| Formula | System | Method | Remark | Segregation energy relative to the same defect in bulk CoSi (negative = favourable) [eV] |
|---|---|---|---|---|
| diffusion of the Si vacancy along the coincidence interface of B20 CoSi(001) with bcc Ta(110) | 6:15 interface supercell, azimuthal rotation 1°, misfit strain of 2.7% and -3.2% taken up by Ta | DFT-PBEsol | the same calculation in r2SCAN missed its lab check; an idealized interface; not relaxed in its magnetic state; the interface was relaxed in a higher electronic state | -1.53 |